Simulation summary

Formula & Symmetry & Case & Functional & Remark & Result & experiment \\
\hline
NV⁻ in diamond with back Si at (0, −1, −0.5)% strain & - & - & PBE (216 sites) & - & zero-field splitting D 2229 MHz; rhombic ZFS parameter 27.4 MHz; carbon-13 dipolar hyperfine constant b at the C1 site 24.0 MHz & - \\
rhombohedral MgHfN2 & R-3m & - & TASK & - & calculated energy difference ΔEg between the smallest direct and fundamental band gaps in TASK 1.24 eV & - \\
ZrAsTe & Immm & - & r²SCAN+rVV10 & - & formation energy per atom -1.03 eV per atom & - \\
Ru4SiP & P21/m & - & r2SCAN meta-GGA & the magnetic order is undecided & magnetic moment 0.15 μ_B/atom & - \\
monoclinic RbTaO3 & C2/m & - & r2SCAN meta-GGA & - & ρ 6.27 g/cm^3; E_coh per atom 6.30 eV per atom & - \\
cubic PdTl2 & Fm-3m & - & r²SCAN+rVV10 & - & ρ 11.92 g/cm^3; formation energy with respect to competing phases 51 meV per atom; E_coh per atom 3.18 eV per atom; density of states at the Fermi energy 0.36 per eV per atom & - \\
CuAu-ordered CuAlSe2 & P-4m2 & - & HSE06+D3 & - & calculated direct gap Eg^dir 2.09 eV; ρ 4.93 g/cm^3; formation energy with respect to competing phases 14 meV per atom & CuAlSe2 (I-42d): band gap 2.72 eV (298 K, direct); CuAlSe2 (chalcopyrite, I-42d): density 4.7 g/cm³ \\
Pd3Tl & Pm-3m & interstitial H & DFT (PBE) & - & Eb of one added H atom 0.56 eV; excess volume of the cell with one added H atom over the pristine cell 2.1 Å3; net cell magnetic moment change ΔM for one added H atom 0.00 μ_B & - \\
CsRb4F5 & I4/m & - & HSE06 hybrid DFT & - & calculated direct gap Eg^dir 7.25 eV & - \\
rhombohedral BaPbHf2O6 & R3 & - & HSE06 hybrid DFT & - & calculated direct gap Eg^dir 5.16 eV & - \\
Hf on nitride planes Al·Al·Al·Al·Al·Al·Al·Al·Al·Al·Al·Al·Al·Ga on GaN at +0% strain, In in channel plane 3 & - & - & DFT (PBEsol) & planes in order from the GaN & sheet concentration Ns 39.3 10¹²/cm²; average barrier height 1.53 eV; buckling of the flattest nitride plane 0.55 Å; 2DEG depth z_2DEG 5.46 Å; energy spacing of the quantised sub-bands 1.01 eV & - \\
hexagonal Gd3Sc3IrPd2 & P-62m & - & DFT (PBE) & - & ρ 8.07 g/cm^3; formation energy with respect to competing phases 13 meV per atom; E_coh per atom 4.91 eV per atom; density of states at the Fermi energy 1.21 per eV per atom & - \\